{"formula": "amorphous InGaZnO4", "case": "13 O atoms (those within 4 Å of the defect) at interstitial H (charge -1; as H on metal; nearest metals In at 1.8 Å, Zn at 2.0 Å, Ga at 2.9 Å, Ga at 3.0 Å and Ga at 3.2 Å)", "xc": "DFT-r2SCAN", "remark": "not checked against measurements; a learned potential made the glass; usually not the lowest form at this charge; includes a lasting rearrangement of the glass; without the cell's charged background, about 0.2 eV higher per unit of positive charge", "mean initial-state O 1s core-level shift (CLS) in binding energy vs. the same atoms without the defect [eV]": 0.00}